DFT results

Compound  Symmetry  Case  Method  Calculated bandgap [eV]
Sc3UCo6Ge2  P3m1  +1% biaxial strain in the (0001) plane  hybrid DFT (HSE06)  0.0
BiAsTe$_{3}$  P2$_{1}$/m  -  optB88-vdW  0.6